Na2Si2O5 [#120] / r2SCAN / Wulff-averaged surface energy: 0.45 J m-2 / fraction of the Wulff shape covered by the predominant {hkl} family: 78 % / ECS flatness: 1
Sc8GeTe12 [#164] / r2SCAN+rVV10 / Wulff-averaged surface energy: 0.39 J m-2 / fraction of the Wulff shape covered by the predominant {hkl} family: 45 % / ECS flatness: 2.43 / elongation of the equilibrium morphology: 1 / sphericity of the Wulff shape: 0.78 / formation energy E_f of 5 nm NPs: -1.136 eV atom⁻¹
Ba6Hf3O14 [#15] / r2SCAN+rVV10 / Wulff-averaged surface energy: 0.88 J m-2 / fraction of the Wulff shape covered by the predominant {hkl} family: 56 % / ECS flatness: 2.23 / elongation of the equilibrium morphology: 1.03 / sphericity of the Wulff shape: 0.78 / formation energy E_f of 5 nm NPs: -3.112 eV atom⁻¹
Na3Ru4O12 [R-3] / r2SCAN / Wulff-averaged surface energy: 0.47 J m-2 / fraction of the Wulff shape covered by the predominant {hkl} family: 28 % / ECS flatness: 1.72 / elongation of the equilibrium morphology: 1 / sphericity of the Wulff shape: 0.90 / formation energy E_f of 5 nm NPs: -1.238 eV atom⁻¹
Hf3MgN4 [#221], face: (5 1 1) / r2SCAN / Wulff-averaged surface energy: 1.61 J m-2 / fraction of the Wulff shape covered by the predominant {hkl} family: 100 % / ECS flatness: 1 / elongation of the equilibrium morphology: 1 / sphericity of the Wulff shape: 0.81 / formation energy E_f of 5 nm NPs: -1.657 eV atom⁻¹
Bi2NiMn4 [#140] / r2SCAN / Wulff-averaged surface energy: 0.65 J m-2 / fraction of the Wulff shape covered by the predominant {hkl} family: 71 % / ECS flatness: 1 / elongation of the equilibrium morphology: 1.62 / sphericity of the Wulff shape: 0.83 / formation energy E_f of 5 nm NPs: 0.010 eV atom⁻¹
LaCsF4 [#62] / r2SCAN / Wulff-averaged surface energy: 0.37 J m-2 / fraction of the Wulff shape covered by the predominant {hkl} family: 39 % / ECS flatness: 1.2 / elongation of the equilibrium morphology: 1.07 / sphericity of the Wulff shape: 0.92 / formation energy E_f of 5 nm NPs: -3.932 eV atom⁻¹
Os2La4Si2SbO2Br [#129] / r2SCAN+rVV10 / Wulff-averaged surface energy: 0.62 J m-2 / fraction of the Wulff shape covered by the predominant {hkl} family: 71 % / ECS flatness: 4.65 / elongation of the equilibrium morphology: 1 / sphericity of the Wulff shape: 0.64 / formation energy E_f of 5 nm NPs: -1.747 eV atom⁻¹